First-principles data

Formula, Case, Theory, Remark, Segregation energy from its most stable site in bulk Rh (negative if bound) (most stable site) [eV]
fcc Rh Σ5(001) twist GB with F solute, segregant areal density 1.38 nm^-2, RPBE, the same calculation in r2SCAN missed its lab check, -1.26